Calculated properties

rev-vdW-DF2 run on monoclinic hafnium vanadium selenide HfV2Se6 (No. 12), in the HfPt2Se6 lattice finished: density of states within about 0.2 eV of the Fermi level = 0.678 states/eV per atom, spin polarisation near the Fermi level = 81.43 %, largest spin moment on one atom = 1.285 μB
GGA-PBEsol run on orthorhombic copper lead telluride Cu2PbTe3 (No. 44) finished: density of states within about 0.2 eV of the Fermi level = 0.554 states/eV per atom, shear modulus (Hill average) = 13.23 GPa, Young's modulus (Hill average) = 36.48 GPa, Poisson's ratio (Hill average) = 0.379, longitudinal speed of sound in a polycrystal = 3.144 km/s, transverse speed of sound in a polycrystal = 1.388 km/s
r²SCAN run on monoclinic hafnium zirconium nitride Hf3Zr2N4 (No. 12), under biaxial strain of +2.4% in the (001) plane finished: density of states within about 0.2 eV of the Fermi level = 0.407 states/eV per atom, energy relative to the unstrained cell = 19.24 meV/atom, mean in-plane stress, positive in tension = 9.457 GPa
r2SCAN-L run on tetragonal copper germanide Cu3Ge (No. 139) finished: density of states within about 0.2 eV of the Fermi level = 0.258 states/eV per atom, mean Fermi velocity = 8.548 10⁵ m/s